RPBE predicts that S diffusing interstitially in cobalt (Co) (space group Fm-3m) (FM order, highest TS for 3D diffusion, CN(S–Co) = 4) has a ħω of S (softer of two modes perpendicular to the path, fixed host) of 46 meV and a vibrational quantum of S for the higher of two modes orthogonal to the reaction coordinate (rigid host) of 63 meV.
r2SCAN meta-GGA predicts that a S_i center in titanium disilicide (TiSi2) (space group Cmcm) (another low-energy site, S with 3 Si and 2 Ti neighbors, 1.36 Å from the nearest ideal Si lattice position) has a S LVM energy (lowest of 3 modes, fixed host) of 31 meV, a S vibrational energy ħω (middle of three modes, frozen host lattice) of 59 meV and a ħω_max of the three S modes (fixed host) of 59 meV.